Q: What does LAK on r²SCAN geometries give for an O atom (bonded to 4 In; 3.43 Å from the defect) at interstitial H (charge -1; as a hydroxyl; nearest metals Zn at 2.5 Å, In at 2.6 Å, In at 2.8 Å, In at 2.9 Å and In at 3.3 Å) in non-crystalline In–Ga–Zn oxide with [In]:[Ga]:[Zn] = 10:1:1 (remark: such values missed their lab check; a learned potential made the glass; it may ionize in a larger cell; metals trap two of the electrons, and in HSE06 such forms are almost never as stable as charge +1)?
A: The C_Q (e²qQ/h) of ¹⁷O is 1.94 MHz.

Task: estimate the r²SCAN with semicore states result for an O atom (bonded to 3 Ga at 1.83 to 1.99 Å) in amorphous Ga-Zn-O with Ga:Zn = 2:1 (sample 4, generated by quenching, no defect introduced) (remark: such values missed their lab check; a learned potential made the glass).
Answer: C_Q (e²qQ/h) of ¹⁷O 5.59 MHz

Task: estimate the r2SCAN result for an O atom (bonded to 1 In and 2 Ga; 2.78 Å from the defect) at an O vacancy holding one H (charge +1; as H on metal; the missing O was bonded to 3 In and 1 Ga; nearest metals Ga at 1.9 Å, In at 2.3 Å, In at 2.6 Å, In at 2.7 Å and Ga at 3.6 Å) in amorphous In-Ga-O with In:Ga = 1:1 (remark: such values missed their lab check; a learned potential made the glass).
Answer: C_Q (e²qQ/h) of ¹⁷O 6.29 MHz and electric-field-gradient (EFG) asymmetry η 0.39

Task: estimate the r2SCAN result for an O atom (bonded to 1 Ga and 2 Zn; 2.28 Å from the defect) at interstitial H (charge -1; as a hydroxyl; nearest metals Ga at 2.4 Å, Ga at 2.5 Å, Ga at 2.5 Å, Ga at 2.7 Å and Ga at 2.9 Å) in amorphous Ga-Zn-O with Ga:Zn = 5:1 (remark: such values missed their lab check; a learned potential made the glass; metals trap two of the electrons; includes a lasting rearrangement of the glass).
Answer: C_Q (e²qQ/h) of ¹⁷O 4.10 MHz and electric-field-gradient (EFG) asymmetry η 0.73

Q: What does r2SCAN give for an O atom (bonded to 3 In and 1 Zn; 3.34 Å from the defect) at interstitial H (charge -1; as a hydroxyl; nearest metals In at 2.6 Å, In at 2.8 Å, In at 2.8 Å, In at 2.8 Å and In at 3.2 Å) in amorphous In-Zn-O with In:Zn = 2:1 (remark: such values missed their lab check; a learned potential made the glass; it may ionize in a larger cell; metals trap two of the electrons, and in HSE06 such forms are almost never as stable as charge +1; includes a lasting rearrangement of the glass)?
A: The C_Q (e²qQ/h) of ¹⁷O is -2.02 MHz and the electric-field-gradient (EFG) asymmetry η is 0.66.

Q: What does HSE06 on r²SCAN geometries give for an O atom (bonded to 1 In, 1 Ga and 1 Zn; 2.75 Å from the defect) at interstitial H (charge +1; as a hydroxyl; nearest metals Zn at 2.3 Å, Zn at 2.4 Å, Ga at 2.8 Å, Zn at 3.1 Å and Ga at 3.2 Å) in amorphous In-Ga-Zn oxide (In:Ga:Zn = 1:1:2) (remark: such values missed their lab check; a learned potential made the glass)?
A: The C_Q (e²qQ/h) of ¹⁷O is 5.93 MHz.

Q: What does LAK on r²SCAN geometries give for an O atom (bonded to 2 Ga and 2 Zn at 1.92 to 2.04 Å) in amorphous Ga-Zn-O with Ga:Zn = 1:2 (sample 6, generated by quenching, no defect introduced) (remark: such values missed their lab check; a learned potential made the glass)?
A: The C_Q (e²qQ/h) of ¹⁷O is 1.56 MHz.

Q: What does r2SCAN give for an O atom (bonded to 3 Ga; 3.17 Å from the defect) at an O vacancy holding one H (charge -1; as H on metal; the missing O was bonded to 3 Ga; nearest metals Ga at 1.9 Å, Ga at 2.1 Å, Ga at 2.2 Å, Ga at 3.2 Å and Ga at 3.3 Å) in amorphous In-Ga oxide (In:Ga = 1:5) (remark: such values missed their lab check; a learned potential made the glass; metals trap two of the electrons, and in HSE06 such forms are almost never as stable as charge +1)?
A: The C_Q (e²qQ/h) of ¹⁷O is 5.48 MHz and the electric-field-gradient (EFG) asymmetry η is 0.31.

Task: estimate the LAK on r²SCAN geometries result for an O atom (bonded to 1 In, 1 Ga and 1 Zn at 1.88 to 2.11 Å) in non-crystalline In–Ga–Zn oxide with [In]:[Ga]:[Zn] = 3:2:1 (sample 3, generated by quenching, no defect introduced) (remark: such values missed their lab check; a learned potential made the glass).
Answer: C_Q (e²qQ/h) of ¹⁷O 2.46 MHz

Q: What does r2SCAN give for an O atom (bonded to 2 In and 1 Ga; 3.00 Å from the defect) at an O vacancy with one H 2.3 Å away (charge -1; as H on metal; the missing O was bonded to 4 In; the metals nearest to the vacant site are Ga at 1.6 Å, In at 2.2 Å, In at 2.3 Å, In at 2.6 Å and In at 3.7 Å) in amorphous In-Ga-O with In:Ga = 3:1 (remark: such values missed their lab check; a learned potential made the glass; it may ionize in a larger cell; metals trap two of the electrons, and in HSE06 such forms are almost never as stable as charge +1)?
A: The C_Q (e²qQ/h) of ¹⁷O is 3.90 MHz and the electric-field-gradient (EFG) asymmetry η is 0.40.

Task: estimate the r2SCAN result for an O atom (of a hydroxyl; neighbours In at 2.22 Å (which has 6 O), In at 2.24 Å (4 O), In at 2.46 Å (6 O); H at 1.004 Å; 1.0 Å from the defect) at interstitial H (charge -1; as a hydroxyl; nearest metals In at 2.5 Å, In at 2.6 Å, In at 2.7 Å, In at 2.8 Å and In at 2.9 Å) in non-crystalline In2O3 (remark: such values missed their lab check; a learned potential made the glass; it may ionize in a larger cell; metals trap two of the electrons, and in HSE06 such forms are almost never as stable as charge +1; includes a lasting rearrangement of the glass).
Answer: C_Q (e²qQ/h) of ¹⁷O -3.66 MHz and electric-field-gradient (EFG) asymmetry η 0.23

Task: estimate the r2SCAN result for an O atom (bonded to 3 Ga; 3.13 Å from the defect) at interstitial H (charge -1; as a hydroxyl; nearest metals Zn at 2.7 Å, In at 2.7 Å, In at 3.1 Å, Zn at 3.2 Å and Ga at 3.3 Å) in non-crystalline In–Ga–Zn oxide with [In]:[Ga]:[Zn] = 1:4:1 (remark: such values missed their lab check; a learned potential made the glass; metals trap two of the electrons, and in HSE06 such forms are almost never as stable as charge +1).
Answer: C_Q (e²qQ/h) of ¹⁷O 5.53 MHz and electric-field-gradient (EFG) asymmetry η 0.42

Q: What does r2SCAN give for an O atom (bonded to 2 Ga and 1 Zn; 3.35 Å from the defect) at an O vacancy (charge +2; the missing O was bonded to 1 In, 2 Ga and 1 Zn; nearest metals In at 2.2 Å, Ga at 2.3 Å, Ga at 2.3 Å, Zn at 2.4 Å and Ga at 3.2 Å) in non-crystalline In–Ga–Zn oxide with [In]:[Ga]:[Zn] = 1:2:1 (remark: such values missed their lab check; a learned potential made the glass; includes a lasting rearrangement of the glass)?
A: The C_Q (e²qQ/h) of ¹⁷O is 4.81 MHz and the electric-field-gradient (EFG) asymmetry η is 0.48.

Q: What does r2SCAN give for an O atom (bonded to 1 In and 3 Zn; 3.42 Å from the defect) at an O vacancy holding one H (charge +1; as H on metal; the missing O was bonded to 3 Zn; nearest metals Zn at 1.7 Å, Zn at 1.8 Å, Zn at 2.7 Å, Zn at 2.9 Å and Zn at 3.2 Å) in amorphous In-Zn-O with In:Zn = 1:2 (remark: such values missed their lab check; a learned potential made the glass)?
A: The C_Q (e²qQ/h) of ¹⁷O is -1.49 MHz and the electric-field-gradient (EFG) asymmetry η is 0.76.

Task: estimate the HSE06 on r²SCAN geometries result for an O atom (bonded to 2 In, 1 Ga and 1 Zn; 3.85 Å from the defect) at interstitial H (charge -1; as H on metal; nearest metals Zn at 1.6 Å, Zn at 1.8 Å, Ga at 2.5 Å, Zn at 3.1 Å and In at 3.2 Å) in non-crystalline In–Ga–Zn oxide with [In]:[Ga]:[Zn] = 1:3:6 (remark: such values missed their lab check; a learned potential made the glass; usually not the lowest form at this charge).
Answer: C_Q (e²qQ/h) of ¹⁷O 2.57 MHz

Q: What does r²SCAN with semicore states give for an O atom (bonded to 1 Ga and 2 Zn at 1.80 to 1.95 Å) in amorphous Ga-Zn-O with Ga:Zn = 1:5 (sample 7, generated by quenching, no defect introduced) (remark: such values missed their lab check; a learned potential made the glass)?
A: The C_Q (e²qQ/h) of ¹⁷O is 6.11 MHz.

Q: What does LAK on r²SCAN geometries give for an O atom (bonded to 2 In and 2 Ga; to 1 In and 2 Ga without the defect; 2.73 Å from the defect) at interstitial H (charge -1; as a hydroxyl; nearest metals Ga at 2.5 Å, In at 2.5 Å, In at 2.9 Å, In at 2.9 Å and Ga at 2.9 Å) in amorphous In-Ga-O with In:Ga = 2:1 (remark: such values missed their lab check; a learned potential made the glass; metals trap two of the electrons, and in HSE06 such forms are almost never as stable as charge +1; includes a lasting rearrangement of the glass)?
A: The C_Q (e²qQ/h) of ¹⁷O is -1.89 MHz.

Task: estimate the HSE06 on r²SCAN geometries result for an O atom (bonded to 2 Ga and 2 Zn; to 1 Ga and 2 Zn without the defect; 2.59 Å from the defect) at interstitial H (charge -1; as H on metal; nearest metals Zn at 1.6 Å, Zn at 1.8 Å, Ga at 3.1 Å, Ga at 3.2 Å and Zn at 3.3 Å) in amorphous Ga-Zn-O with Ga:Zn = 1:1 (remark: such values missed their lab check; a learned potential made the glass; usually not the lowest form at this charge).
Answer: C_Q (e²qQ/h) of ¹⁷O -2.98 MHz

Q: What does r2SCAN give for an O atom (bonded to 1 In and 3 Zn; 3.29 Å from the defect) at an O vacancy holding one H (charge +1; as H on metal; the missing O was bonded to 4 In; nearest metals In at 2.1 Å, In at 2.2 Å, In at 2.4 Å, In at 2.7 Å and Zn at 3.0 Å) in non-crystalline In–Ga–Zn oxide with [In]:[Ga]:[Zn] = 2:1:3 (remark: such values missed their lab check; a learned potential made the glass)?
A: The C_Q (e²qQ/h) of ¹⁷O is -3.85 MHz and the electric-field-gradient (EFG) asymmetry η is 0.36.

Task: estimate the HSE06 on r²SCAN geometries result for an O atom (bonded to 3 In and 1 Zn; 3.25 Å from the defect) at an O vacancy (charge 0; the missing O was bonded to 2 In, 1 Ga and 1 Zn; nearest metals Ga at 2.2 Å, Zn at 2.2 Å, In at 2.3 Å, In at 2.6 Å and In at 3.0 Å) in non-crystalline In–Ga–Zn oxide with [In]:[Ga]:[Zn] = 2:1:1 (remark: such values missed their lab check; a learned potential made the glass; includes a lasting rearrangement of the glass).
Answer: C_Q (e²qQ/h) of ¹⁷O 1.91 MHz

Task: estimate the r2SCAN result for an O atom (bonded to 2 In and 2 Ga; 2.99 Å from the defect) at interstitial H (charge -1; as H on metal; nearest metals In at 1.8 Å, Zn at 2.5 Å, Ga at 2.9 Å, In at 3.1 Å and Ga at 3.1 Å) in melt-quenched amorphous InGaZnO4 (quench rate 3 K/ps) (remark: such values missed their lab check; a learned potential made the glass; usually not the lowest form at this charge; includes a lasting rearrangement of the glass).
Answer: C_Q (e²qQ/h) of ¹⁷O 3.41 MHz and electric-field-gradient (EFG) asymmetry η 0.39

Q: What does LAK on r²SCAN geometries give for an O atom (bonded to 4 In; to 3 In without the defect; 3.06 Å from the defect) at an O vacancy (charge +2; the missing O was bonded to 4 In; nearest metals In at 1.8 Å, In at 2.4 Å, In at 2.9 Å, In at 3.0 Å and Zn at 3.2 Å) in amorphous In-Zn-O with In:Zn = 5:1 (remark: such values missed their lab check; a learned potential made the glass)?
A: The C_Q (e²qQ/h) of ¹⁷O is -2.23 MHz.

Q: What does HSE06 on r²SCAN geometries give for an O atom (of a hydroxyl; neighbours Ga at 1.81 Å (which has 4 O), Ga at 2.06 Å (4 O); H at 0.981 Å; 0.98 Å from the defect) at interstitial H (charge -1; as a hydroxyl; nearest metals Ga at 2.4 Å, Ga at 2.5 Å, Ga at 2.7 Å, Ga at 2.8 Å and In at 3.2 Å) in amorphous In-Ga-O with In:Ga = 1:2 (remark: such values missed their lab check; a learned potential made the glass; it may ionize in a larger cell; metals trap two of the electrons, and in HSE06 such forms are almost never as stable as charge +1)?
A: The C_Q (e²qQ/h) of ¹⁷O is 7.10 MHz and the electric-field-gradient (EFG) asymmetry η is 0.73.

Task: estimate the r2SCAN result for an O atom (bonded to 2 In and 1 Ga; 2.71 Å from the defect) at an O vacancy holding two H (charge +2; as one H on metal and a hydroxyl; the missing O was bonded to 4 In; nearest metals In at 2.1 Å, In at 2.3 Å, In at 2.5 Å, In at 2.6 Å and Ga at 3.3 Å) in amorphous In-Ga-Zn oxide (In:Ga:Zn = 4:1:1) (remark: such values missed their lab check; a learned potential made the glass).
Answer: C_Q (e²qQ/h) of ¹⁷O 4.85 MHz and electric-field-gradient (EFG) asymmetry η 0.37